At the PBE+D3(BJ) level, AlGa3PAs3 [Pm] (remark: doubtful: it includes the strain energy of another functional's geometry) shows an enthalpy of formation of -0.3 eV/atom.
At the PBEsol level, In2GaPAs2 [P3m1] (uniaxial ε_[0001] = +3%, ε_⊥ = 0) shows a lowest ω_opt(Γ) (< 0 if imaginary) of 46.83 1/cm.